* non-crystalline InGaZnO$_4$, one N2 molecule, at one cell's bottleneck, centred 0.66 Å from the nearest atom of the undisturbed glass, closest contact N to Zn 2.24 Å: PBE0-D3(BJ) on r2SCAN+rVV10 geometries (remark: not checked against measurements; a learned potential made the glass; bonds of the glass change; one of the path's saddles is unconfirmed, so the barrier may be too low; a lower path may be missing) barrier to permeation (highest point of the easiest path through the glass, relative to the free gas) 3.92 eV, barrier to diffusion (highest point of the easiest path through the glass, relative to the lowest site) 2.56 eV
* rhombohedral AlLaO$_3$, hafnium substituting for aluminum paired with a missing aluminum atom, in its lowest form at each charge: r²SCAN (remark: rough, as the host's stress is far from linear; not checked against measurements) lowest principal value of the elastic dipole (positive if it expands the crystal) (charge -2, Fermi level at the valence band top) 27.8 eV, middle principal value of the elastic dipole (positive if it expands the crystal) (charge -2, Fermi level at the valence band top) 28.7 eV, highest principal value of the elastic dipole (positive if it expands the crystal) (charge -2, Fermi level at the valence band top) 30.8 eV